First-principles data

formula & case & theory & remark & ¹⁷O quadrupole coupling constant (C_Q) [MHz] \\
\hline
a-InGaZnO$_{4}$ (cooling rate 270 K/ps) & O atom (bonded to 3 In and 1 Zn; to 2 In and 1 Zn without the defect; 3.79 Å from the defect) at interstitial H (charge -1; as a hydroxyl; nearest metals Zn at 2.4 Å, Ga at 2.4 Å, Ga at 2.8 Å, Ga at 3.4 Å and Ga at 3.6 Å) & LAK on r2SCAN geometries & such values missed their lab check; a learned potential made the glass; metals trap two of the electrons, and in HSE06 such forms are almost never as stable as charge +1; includes a lasting rearrangement of the glass & -1.02 \\